## CuHg2AlSe3S in Cm
r2SCAN results
theoretical density: 6.466 g/cm3
mean nearest-neighbour distance: 2.409 Å
lattice parameter a: 8.111 Å
cell parameter along the b axis: 8.167 Å
cell parameter along the c axis: 7.145 Å
β angle of the conventional unit cell: 124.4 degrees

## Cu3Ta in No. 221, in the unit cell of VCu3
PBEsol results
calculated bandgap energy: 0.0 eV

## AgCu2 in P63/mmc
PBEsol results
intrinsic resistivity at 300 K: 3 uOhm cm

## TaNbSi in No. 139
PET-OMat-S (machine-learned potential) results
ω_max(Γ) of the simulation cell: 376.2 cm⁻¹

## LiRbO in No. 129
AK13 results
electron band mass: 0.79 m_e

## W3V2Zr2 in No. 166
PBEsol results
B0: 202 GPa

## SnSbTe3 in No. 11, in the unit cell of GeSbTe3
r²SCAN+rVV10 results
remark: without LO-TO splitting
highest Γ-point phonon frequency: 183 cm⁻¹

## MgSn3O4 in No. 38
DD-RSH-CAM results
calculated minimum direct band gap: 3.390 eV

## SiN2 in Pa-3, -1.2% biaxial strain in the (001) plane
r2SCAN results
strain energy: 5.885 meV atom⁻¹
average in-plane stress (σxx + σyy)/2 (tensile > 0): -11.07 GPa

## Ti2WNi in Fm-3m, +0.5% uniaxial strain along [001]
HSE06 results
remark: without LO-TO splitting
highest Γ-point phonon frequency: 283 cm⁻¹

## Ca5S4Se in No. 12
PET-OMat-S (machine-learned potential) results
lowest zone-center optical phonon frequency (negative if imaginary): 99.72 cm⁻¹

## ZnIn2S2Se2 in P1
HSE06 results
calculated bandgap energy: 2.2 eV